| crystal | symmetry | system | functional | remark | result | lab value |
|---|---|---|---|---|---|---|
| CaZrO₃ | No. 148 | - | MACE-MPA-0 (machine-learned potential) | - | elastic constant C44 46.09 GPa; Poisson's ratio (Hill average) 0.306; longitudinal speed of sound in a polycrystal 6.620 km/s; transverse speed of sound in a polycrystal 3.500 km/s; elastic Debye temperature 480.9 K | - |
| Co₂C | No. 58 | uniaxial strain ε = +2.4% along [100] | PBEsol | without LO-TO splitting | highest zone-center phonon 712 cm-1 | - |
| Ga₂AlBP₄ | No. 156 | (10-10) plane strained biaxially by +3%, remaining dimensions unchanged | PET-MAD-S 1.6 (machine-learned potential) | - | lowest optical phonon at the zone centre (negative if imaginary) 79.20 cm⁻¹ | - |
| SrKTlO₂ | No. 12 | - | vdW-DF-C09 | - | hole mass (harmonic mean over directions) 1.595 m_e; energy of mixing from SrTl2O2 and SrK2O2 in the R-3m structure -134.0 meV/atom | - |
| Sc₃H₂FBr₃I₃ | No. 8 | - | B3LYP | doubtful: it includes the strain energy of another functional's geometry | energy of mixing from ScHBrI and ScFBrI in the R3m structure -2.871 meV/atom | - |
| Pd2InGa | P4/mmm | - | r2SCAN | - | density 10.31 g/cm³; mean distance to the nearest neighbour 2.696 Å; lattice constant a 3.086 Å; lattice constant c 6.721 Å; mean distance from the Ga site to its 8 nearest neighbours 2.633 Å | - |
| HfPtPdCu | No. 119 | - | PBEsol | - | formation energy -0.77 eV/atom | - |
| Ti2W3 | R-3m | - | SG4 | - | lowest optical phonon at the zone centre (negative if imaginary) 149.4 cm⁻¹ | - |
| In₂O₃ | No. 12 | - | PBEsol | - | calculated band gap 0.57 eV | In2O3 (Ia-3): band gap 2.8 eV (indirect) |
| HgZn₃Te₄ | No. 160 | - | HSE06 | - | calculated smallest direct gap 1.209 eV | - |
| Ga₂AlBN₄ | No. 111 | (001) plane strained biaxially by +1.5%, remaining dimensions unchanged | PBEsol+D3 | - | energy relative to the unstrained cell 6.450 meV/atom; mean in-plane stress, positive in tension 7.600 GPa | - |
| Be₅Ti | No. 191 | - | PBEsol | - | bulk modulus 130 GPa | - |